Computed values

compound, space group, system, theory, remark, work function [eV]
HfSeTe, P3m1, "two-dimensional (2D) nanosheet, 2-layer-thick film", PBE+D3(BJ), doubtful, 4.84
NbW2Mo, Imm2, "(010)-oriented surface, 9.1-Å-thick slab", rev-vdW-DF2, -, 4.78
ordered TiSi0.5Ge1.5, C2, "(100)-oriented surface, 8.6-Å-thick slab", LDA, -, 4.47
ZrSSe, -, "Sb substituting for S in a sheet, 1 in 12", LDA, doubtful, 5.95
CaMn5S6, C2/m, "(100)-oriented surface, 11.1-Å-thick slab", PBE, not the ground state, 4.55
NbSiC2, -, "(11-20)-cut slab, t ≈ 8 Å, outermost Nb atoms replaced with Ti", PBEsol, -, 3.88
BaMg2N2, -, "(110)-cut slab, ca. 11 Å thick, in the ordered crystal's own setting", PBE, doubtful, 2.36
HfTaN2, P-6m2, "(11-20)-oriented surface, 6.1-Å-thick slab", PBE, -, 4.02
Cu3Au-type PdCu3, -, "(111)-oriented surface, 6.3-Å-thick slab", PBEsol, -, 5.09
In, -, "(0001)-cut slab, t ≈ 14 Å, outermost In atoms replaced with Ag", r2SCAN, -, 4.16
MoGeSi, Cmmm, "(010) surface, 16.2 Å film", PBEsol, -, 4.38
Ru2P, Fm-3m, "(111)-oriented surface, 12.7-Å-thick slab", r2SCAN, -, 4.73
rock salt MnO, -, "(110)-oriented surface, 9.4-Å-thick slab", LDA, not the ground state, 2.89
ordered Mo0.25W0.75Te2, -, two-dimensional (2D) nanosheet, PBE, -, 4.48
CoNiGeSi, Pmc21, "(010) surface, 5.7 Å film", PBE, -, 4.44
Hg2As3I, C2/c, "(001)-oriented surface, 12.5-Å-thick slab", HSE06, -, 4.40
HfSSe, -, "neutral vacant Se site (site 1 of 3) in a sheet, calculated in a cell of 27 atoms", PBEsol, -, 4.98
ScIrSi3, I4mm, "(100)-oriented surface, 8.1-Å-thick slab", PBEsol, -, 4.49
MoPt2-type VPt2, -, "(010)-oriented surface, 3.8-Å-thick slab", r2SCAN, -, 5.56
rock salt NiH, -, "(110)-oriented surface, 11.7-Å-thick slab", LDA, -, 4.83
c-BAs, -, "(110)-oriented surface, 5.1-Å-thick slab", PBE, -, 5.47
TiMoGeSi3, C2, "(100)-oriented surface, 6.2-Å-thick slab", PBEsol, -, 4.41
TaMoSe2S2, Cm, "two-dimensional (2D) nanosheet, 1 ML", PBE+D3(BJ), doubtful, 5.39
GeSb2SeTe3, -, "As incorporated on the Te sublattice (next to 3 Sb) in a sheet, 1 of 12 replaced", PBEsol, doubtful, 4.95